Simulation summary

Q: What does PET-OMat-S (machine-learned potential) give for Al3PAs2 in Imm2?
A: The heat of formation is -0.53 eV per atom.

Task: estimate the vdW-DF3-opt1 result for MgZnS2 in R3m (remark: doubtful: it includes the strain energy of another functional's geometry).
Answer: heat of formation -1.22 eV per atom

Q: What does vdW-DF2 give for In1 N4 Sc2 Y1 in P4mm, no. 99 (remark: doubtful: it includes the strain energy of another functional's geometry)?
A: The heat of formation is -1.52 eV per atom.

Q: What does DFT (PBEsol) give for Cd1 Hf3 N4 in Pm-3m, no. 221?
A: The heat of formation is -1.37 eV per atom.

Task: estimate the hybrid DFT (HSE06) result for ordered TaSi0.5Ge0.5 in P2/m, no. 10.
Answer: heat of formation -0.20 eV per atom

Q: What does DFT (PBEsol) give for N1 Ni1 Sn1 Sr1 in P4/nmm, no. 129?
A: The heat of formation is -0.45 eV per atom.

Q: What does MACE-MPA-0 (machine-learned potential) give for Fe1 Pt1 Si2 in P4/mmm, no. 123?
A: The heat of formation is -0.24 eV per atom.

Task: estimate the hybrid DFT (HSE06) result for C1 N1 Ta1 W1 in Pm, no. 6 (remark: doubtful: it includes the strain energy of another functional's geometry).
Answer: heat of formation -0.66 eV per atom

Q: What does rVV10 give for Ga1 Ir1 V6 in Pm-3, no. 200?
A: The heat of formation is -0.31 eV per atom.

Q: What does DFT (PBEsol) give for Ni5ZnAl2 in Cmmm?
A: The heat of formation is -0.48 eV per atom.

Task: estimate the DFT (PBEsol) result for AgInSSe in I212121.
Answer: heat of formation -0.40 eV per atom

Q: What does SCAN+rVV10 give for Br3 Cs1 Pb1 in I4/mcm, no. 140?
A: The heat of formation is -1.59 eV per atom.